Compound  Space group  Case  Functional  Result
InCu₇O₄  C2/m  -  MACE-MPA-0 (machine-learned potential)  formation enthalpy -0.5 eV atom⁻¹
Ti₂Se₃  R-3  neutral V_Ti defect (site 2 of 3), 30-atom host supercell, Ti-rich regime  DFT-r2SCAN  energy of formation 2.6 eV
Rb₂CdO₂  Pbcn  (010)-oriented surface, 9.5-Å-thick slab  DFT-HSE06  calculated lowest direct bandgap 1.864 eV
TiTaMo2  Cmcm  (001) surface, 6.7 Å film  DFT-HSE06  workfunction 4.8 eV